First-principles data

interstitial H near the interface of amorphous HfO2 on monolayer WS2, 0.4 Å into the monolayer WS2 from interface 1, bonded to 1 O at charge +1, bonded to 1 Hf at charge -1 by HSE06+D3(BJ) (remark: one site in one model; shallow levels aren't counted) → stable charge across the gap of monolayer WS2 1 e